Simulation summary

[HSE06+D3] monoclinic V3NbO10 in Pm: E_mix (ref. V2O5 and Nb2O5, both P21/m) = 5.807 meV/atom